{"compound": "Fe2P-type Pd2Ge", "system": "+3% biaxial strain parallel to (0001)", "method": "SOGGA11", "atomic volume [Å3/atom]": 16}
{"compound": "Ti2BC", "space_group": "Amm2", "method": "r2SCAN", "calculated Eg [eV]": 0.0}